Computed values

crystal; theory; remark; segregation energy relative to the most stable site in bulk Al (negative = favourable) [eV]
Mg diffusion along the Σ3 (111)[1-10] symmetric tilt grain boundary in fcc Al; DFT (PBEsol); the same calculation in r2SCAN missed its lab check; -0.03